{"compound": "Fe2Zn", "space_group": "Fmmm, orthorhombic", "method": "r2SCAN", "net magnetic moment [μB per atom]": 1.80}